First-principles data

| crystal | symmetry | case | method | remark | electron affinity [eV] |
|---|---|---|---|---|---|
| In3PAs2 | I-4m2 | (100) surface plane, film thickness 4.3 Å | HSE06 | - | 3.27 |
| Th2N2Se | P-3m1 | (11-20) surface plane, film thickness 8.0 Å | HISS | - | 1.92 |
| CrGe2F6 | P-1 | two-dimensional (2D) nanosheet, number of layers: 1 | BEEF-vdW | - | 3.15 |
| RhInBr6 | C2 | two-dimensional (2D) nanosheet, number of layers: 2 | optB86b-vdW | - | 4.83 |
| Tl5F3Br2 | C2/m | (010) surface plane, film thickness 4.3 Å | PBEsol | - | 1.85 |
| CuSe2Cl | P2_1/c | two-dimensional (2D) nanosheet, number of layers: 5 | rVV10 | - | 5.20 |
| Pt3SeS5 | Cm | two-dimensional (2D) nanosheet, number of layers: 1 | LDA | doubtful | 4.62 |
| Pt3SSe2Te3 | Cm | two-dimensional (2D) nanosheet, number of layers: 1 | r²SCAN+rVV10 | doubtful | 4.98 |
| Li3SbNi2O6 | C2/m | (010) surface, 8.9 Å film | LDA+U | - | 3.39 |
| ZnCdS2 | Pmn2_1 | (110) surface plane, film thickness 3.4 Å | N12-SX | - | 2.92 |
| Zn4HgS4Se | Imm2 | (100) surface plane, film thickness 5.8 Å | HSE06 | - | 3.63 |
| MnSe2O5 | C2/c | (001) surface plane, film thickness 10.2 Å | HISS | - | 2.42 |
| CuC4N2H4Cl2 | C2/m | two-dimensional (2D) nanosheet, number of layers: 1 | BEEF-vdW | - | 5.22 |
| W2SrO6 | C2/m | (010) surface plane, film thickness 17.6 Å | v2-sregTM | - | 4.52 |
| CdCu2SiS4 | I-42m | (100) surface plane, film thickness 13.5 Å | HSE06 | - | 4.83 |
| HgB2C8N8 | P-3m1 | two-dimensional (2D) nanosheet, number of layers: 1 | rVV10 | - | 5.11 |
| W2Ca3N6 | - | (101)-oriented film, ca. 8 Å thick, in the ordered crystal's own setting, outermost N sites occupied by As | r2SCAN | - | 4.21 |
| Bi2Na5Cs | P3m1 | (11-20) surface plane, film thickness 10.9 Å | PBEsol | - | 2.97 |
| Sn2ZrS2Se4 | C2/m | two-dimensional (2D) nanosheet, number of layers: 1 | rVV10 | - | 5.83 |
| RhLiNa2H6 | Fm-3m | (110) surface plane, film thickness 5.1 Å | PBEsol | - | 2.00 |
| HgMg2S3 | Fdd2 | (010) surface plane, film thickness 6.1 Å | SCAN+rVV10 | - | 3.71 |
| HgSr2AsSb | Cmc2_1 | (100) surface plane, film thickness 6.9 Å | TASK | - | 1.90 |
| Zn3BeTe4 | I-42m | (100) surface plane, film thickness 11.9 Å | r²SCAN+D3(BJ) | - | 4.42 |
| TlCsTe | P3m1 | (11-20) surface plane, film thickness 12.4 Å | HSE06 | - | 2.30 |
| AlGa2As3 | Cc | (010) surface plane, film thickness 6.9 Å | PBEsol | - | 3.88 |
| Mg3S2Se | Immm | (010) surface plane, film thickness 5.3 Å | r2SCAN | - | 2.31 |
| Al2Ga4AsSb5 | C2 | (100) surface plane, film thickness 19.2 Å | r2SCAN | - | 4.11 |
| Zn3CdTe4 | R3m | (11-20) surface plane, film thickness 4.4 Å | PBEsol | - | 3.12 |
| ZnCaSi | P6_3/mmc | (11-20) surface plane, film thickness 8.4 Å | r2SCAN | - | 3.29 |
| Ti2HfSe6 | P-31m | two-dimensional (2D) nanosheet, number of layers: 2 | HSE06+D3(BJ) | - | 5.18 |
| HgCd4S3Te2 | Cm | (010) surface plane, film thickness 4.3 Å | r²SCAN+D4 | - | 3.54 |
| CdAt2 | R-3m | two-dimensional (2D) nanosheet, number of layers: 2 | LAK | - | 3.85 |